DFT results

According to r2SCAN, FrPtH2 (space group Cmcm, orthorhombic) has a formation energy of -0.3 eV per atom.